At the HSE06 level, the zinc beryllium sulfide ZnBeS2 (I-42d) shows a ΔEf of -1.07 eV/atom.
According to r2SCAN, Sc2TiO5 (Cmcm) has a magnetic moment per atom of 0.00 μB/atom.
According to r2SCAN+rVV10, the orthorhombic silver indium sulfide(100) surface has a specific surface energy of 0.55 J m⁻².
According to r2SCAN+rVV10, the magnesium cadmium sulfide MgCd3S4 (I-42m) (temperature: 300) has a κL along the highest-κ direction at 300 K (r2SCAN, BTE) of 7.45 W/mK, a Tr(κL)/3 of the isotopically pure material at 300 K (BTE, r2SCAN functional) of 7.42 W/mK, a r2SCAN BTE 4ph share of heat-carrying phonon scattering at T = 300 K of 24.2 %, a MFP below which phonons contribute 50% of κ_lat at 300 K (r²SCAN, BTE) of 149.4 nm, a lattice thermal conductivity along the a axis at 300 K from the Boltzmann transport equation with r2SCAN of 7.45 W/mK and a BTE-calculated b-direction phonon thermal conductivity κph at 300 K in r2SCAN of 7.45 W/mK.
At the r2SCAN+rVV10 level, the scandium indium sulfide ScIn3S6 (R3) shows a conduction-band density of states effective mass of 0.55 mₑ, a hole DOS mass of 3.87 mₑ, a minimum energy separation to the next conduction band for states near the CBM of 0.98 eV, a m*e along the lightest axis of 0.42 mₑ, a maximum directional electron effective mass of 0.91 mₑ and a magnitude of the exchange splitting of the conduction band edge of 0.00 eV.
At the r2SCAN level, Sc3 Se1 Te3 (I4132) shows a G-modulus of 35 GPa and a modulus of elasticity of 84 GPa.
At the the Boltzmann equation for a metal (r2SCAN, scaled by Ziman's formula, with PBEsol's spin-orbit correction) level, the hafnium oxide Hf3O (R-3c) shows a ρph(77 K) from Ziman's formula (r2SCAN, with any SOC correction) of 9.03 μΩ cm.
According to r2SCAN0, the thallium fluoride Tl3F5 (Pnma) has a calculated band-gap energy of 4.82 eV.